Calculations on omega-Zr in P6/mmm with r²SCAN yield a density of states within about 0.4 eV of the Fermi energy of 0.891 states/eV per atom.
Calculations on monoclinic PtSSe in C2/m with r²SCAN yield a density of states within about 0.4 eV of the Fermi energy of 0.150 states/eV per atom.